Calculated properties

According to r2SCAN meta-GGA, ZrCo4Si2 [P42/mnm] has a mean Zr Bader volume of 13.3 Å3, a mean Co Bader volume of 11.8 Å3 and a mean Si Bader volume of 14.0 Å3.
At the r2SCAN+rVV10 level, Ba8Au2O [C2/m] shows a resistivity–mean free path product along the worst axis of 84.8 ×10⁻¹⁶ Ω m² and a current spin polarization of -21 %.
At the r2SCAN meta-GGA level, WCr2 [Fd-3m] shows a cell volume per atom of 12.9 Å³ per atom.
At the r2SCAN+rVV10 level, In2Te3 [C2/m] shows an average In Bader charge of 0.81 e and an average Te Bader charge of -0.54 e.